At the r2SCAN meta-GGA level, one impact of a neutral 25 eV Ar atom on (2×1)-reconstructed silicon (100) surface with one fluorine atom bonded to each dimer atom (incident along the normal, on a line that passes 1.31 Å from Si 2.5 Å below the top and 0.63 Å from Si 3.9 Å below the top, slab at 0 K) (remark: not checked against measurements; one trajectory, not a mean) shows a lasting energy change (of the relaxed slab holding the Ar and whatever left it, at rest, over the untouched slab and the free projectile) of 5.05 eV. At the PBEsol on r²SCAN geometries level, one impact of a neutral 25 eV Ar atom on NH₂/NH-terminated amorphous Si₃N₄ after structural rearrangement (incident along the normal, aimed at a point 0.1 Å from the highest Si atom, on a line that passes 0.60 Å from H 0.7 Å above the top and 0.66 Å from N at the top, slab at 0 K) (remark: not checked against measurements; a longer run might end differently; one trajectory, not a mean; a learned potential made the glass) shows a permanent energy change of the relaxed substrate and any sputtered or scattered species at rest, referenced to the unbombarded substrate and free projectile of 3.13 eV. According to r²SCAN+rVV10 on r²SCAN geometries, one impact of a neutral 35 eV Ar atom on bare monoclinic HfO2(-111) (incident along the normal, aimed at a point 0.1 Å from the middle of the widest gap between the top atoms, on a line that passes 0.30 Å from O 2.0 Å below the top and 1.78 Å from Hf 1.5 Å below the top, slab at 0 K) (remark: not checked against measurements; one trajectory, not a mean) has a permanent energy change of the relaxed substrate and any sputtered or scattered species at rest, referenced to the unbombarded substrate and free projectile of 2.65 eV. At the PBEsol on r²SCAN geometries level, one impact of a neutral 25 eV He atom on bare W(100) slab (incident along the normal, on a line that passes 0.81 Å from W at the top and 1.67 Å from W 1.5 Å below the top, slab at 0 K) (remark: not checked against measurements; one trajectory, not a mean; too near zero to tell its sign) shows a permanent energy change of the relaxed substrate and any sputtered or scattered species at rest, referenced to the unbombarded substrate and free projectile of -0.01 eV.